Simulation summary

## amorphous InGaZnO4 of low density (4.75 g/cm³), Ga atom (neighbours O at 1.83, 1.85 and 1.92 Å; H at 1.61 Å; nearest metal In at 2.90 Å; 1.61 Å from the defect) at interstitial H (charge -1; as H on metal; nearest metals Ga at 1.6 Å, In at 2.2 Å, Zn at 3.5 Å, Zn at 3.8 Å and In at 4.0 Å)
r2SCAN ΔSCF results
remark: not checked against measurements; a learned potential made the glass; usually not the lowest form at this charge; without the cell's charged background, about 0.2 eV higher per unit of positive charge
Ga 2p BE shift vs. mean Ga BE of the defect-free film: -0.02 eV